a-SiO2/1L-MoS2 heterostructure, model's 32 S atoms bonded to three Mo in the monolayer MoS2 in a stack | PBEsol on HSE06+D3(BJ) geometries (remark: atoms' shifts narrowly missed their lab check; one small model of the interface) | mean initial-state S 2p binding-energy shift (relative to the mean line inside the monolayer MoS2): 0.00 eV | lowest initial-state S 2p binding-energy shift (relative to the mean line inside the monolayer MoS2): -0.05 eV | highest initial-state S 2p binding-energy shift (relative to the mean line inside the monolayer MoS2): 0.12 eV